Calculated properties

Compound & Case & Theory & Remark & ¹⁷O NMR quadrupolar coupling parameter C_Q [MHz] \\
\hline
a-In-Ga-O (cation ratio In:Ga = 1:1) & O atom (bonded to 3 In and 1 Ga; to 2 In and 1 Ga without the defect; 2.74 Å from the defect) at an O vacancy holding two H (charge 0; as two H on metals; the missing O was bonded to 3 Ga; nearest metals Ga at 1.6 Å, Ga at 2.1 Å, Ga at 2.4 Å, In at 3.3 Å and Ga at 3.4 Å) & LAK on r²SCAN geometries & such values missed their lab check; a learned potential made the glass; includes a lasting rearrangement of the glass & 2.79 \\